DFT results

Within r2SCAN meta-GGA, Cd3PbSnSe2Te3 in C2 (remark: doubtful: the cell and its end members may not have kept one structure) is found to have an alloy formation enthalpy from the Imm2 parent compounds Pb4SnSe2Te3 and Cd4SnSe2Te3 of 10.97 meV atom⁻¹.